r²SCAN predicts that As4BaGa2MgSr (#8) has an energy of mixing from Sr2MgGa2As4 and Ba2MgGa2As4 in the C2/m structure of 4.025 meV/atom.